Compound, Symmetry, Case, Theory, Surface energy σ [J/m^2]
rhombohedral PdCu, R-3m, "(11-20)-oriented surface, 9.4 Å thick film", MEAM (force field), 1.59